DFT results

Formula & Space group & Functional & Remark & Result \\
\hline
Ti$_3$Cu$_2$O & P4$_1$32 & DFT-LDA & doubtful: it includes the strain energy of another functional's geometry & enthalpy of formation -1.16 eV atom⁻¹ \\
rhombohedral antimony & - & r2SCAN+rVV10 & - & density of states within about 0.4 eV of the Fermi energy 0.184 states/eV per atom \\